Calculated properties

[r2SCAN meta-GGA] tetragonal Mg2YSi2 [P4/mmm]: ħω_p (intraband, unscreened) = 4.22 eV, lowest unscreened intraband plasma energy over electric-field directions = 3.22 eV, lowest bulk plasmon energy = 14.58 eV, solar absorptance α_s (opaque) = 47 %, T_vis of a 10 nm film = 23 %, spectral extent of optical hyperbolicity = 0.00 eV